{"formula": "yttrium hafnium rhodium boride Y2HfRh5B2", "sg": "P4/mbm", "xc": "DFT (r2SCAN)", "colour parameter L*": 73, "CIELAB red-green coordinate a*": 3, "CIELAB b* (+ yellow, − blue)": 4, "CIELAB chroma C*": 5}
{"formula": "CrMn2Ru", "sg": "Fm-3m", "xc": "DFT (r2SCAN)", "colour parameter L*": 74, "CIELAB red-green coordinate a*": 3, "CIELAB b* (+ yellow, − blue)": -5, "CIELAB chroma C*": 6}
{"formula": "Ti8C4N", "sg": "R-3m", "xc": "DFT (r2SCAN)", "colour parameter L*": 72, "CIELAB red-green coordinate a*": 3, "CIELAB b* (+ yellow, − blue)": 3, "CIELAB chroma C*": 4}
{"formula": "Cu2Sn3 intermetallic", "sg": "R-3c", "xc": "DFT (r2SCAN)", "colour parameter L*": 93, "CIELAB red-green coordinate a*": -1, "CIELAB b* (+ yellow, − blue)": 2, "CIELAB chroma C*": 2}
{"formula": "ZrIn2 intermetallic", "sg": "Cmmm", "xc": "DFT (r2SCAN)", "colour parameter L*": 79, "CIELAB red-green coordinate a*": 0.00, "CIELAB b* (+ yellow, − blue)": 0.00, "CIELAB chroma C*": 0.00}
{"formula": "In5Bi3 intermetallic", "sg": "Cmmm", "xc": "r2SCAN+rVV10", "colour parameter L*": 92, "CIELAB red-green coordinate a*": 1, "CIELAB b* (+ yellow, − blue)": -2, "CIELAB chroma C*": 2}
{"formula": "Zr5Co2Pt intermetallic", "sg": "I4/mcm", "xc": "DFT (r2SCAN)", "colour parameter L*": 80, "CIELAB red-green coordinate a*": 1, "CIELAB b* (+ yellow, − blue)": 2, "CIELAB chroma C*": 2}
{"formula": "Ag2Ga13 intermetallic", "sg": "R-3m", "xc": "DFT (r2SCAN)", "colour parameter L*": 89, "CIELAB red-green coordinate a*": 0.00, "CIELAB b* (+ yellow, − blue)": 0.00, "CIELAB chroma C*": 0.00}